Simulation summary

| compound | system | theory | remark | result |
|---|---|---|---|---|
| MoOF2* → MoF2* + O* on Mo(111) | - | harmonic transition-state theory on optB88-vdW//rev-vdW-DF2 | the same calculation in rev-vdW-DF2 missed its lab check on barriers | log₁₀ of the forward rate constant kf (s⁻¹) at 200 °C 5.5; log₁₀ of the forward rate constant kf (s⁻¹) at 300 °C 6.9; log₁₀ of the forward rate constant kf (s⁻¹) at 400 °C 7.8; log10 of the reverse rate coefficient in s⁻¹ per surface site at 300 °C, for unit coverages of the reacting species 7.8 |
| elementary step acac* + NH3* -> Hacac* + NH2* on the Ru(10-15) surface | Hacac: acetylacetone (enol), acac: acetylacetonate | harmonic transition-state theory on optB88-vdW//rev-vdW-DF2 | the same calculation in rev-vdW-DF2 missed its lab check on barriers | log10 of the forward rate coefficient in s⁻¹ per surface site at 200 °C, for unit coverages of the reactants 3.9; log10 of the forward rate coefficient in s⁻¹ per surface site at 300 °C, for unit coverages of the reactants 5.3; log10 of the forward rate coefficient in s⁻¹ per surface site at 400 °C, for unit coverages of the reactants 6.4; log10 of the reverse rate coefficient in s⁻¹ per surface site at 300 °C, for unit coverages of the reacting species 6.9 |
| reaction Rh(Cp)* → Rh* + (Cp)* on Rh(111) precovered with 7.9 CO per nm² | 1.01 nm² cell | harmonic transition-state theory on optB88-vdW//rev-vdW-DF2 | the same calculation in rev-vdW-DF2 missed its lab check on clean surfaces' barriers; a lower path may have been missed; DFT didn't follow the whole path | log₁₀ of the forward rate constant kf (s⁻¹) at 200 °C -8.1; log₁₀ of the forward rate constant kf (s⁻¹) at 300 °C -4.7; log₁₀ of the forward rate constant kf (s⁻¹) at 400 °C -2.4; log10 of the reverse rate coefficient in s⁻¹ per surface site at 300 °C, for unit coverages of the reacting species 3.1 |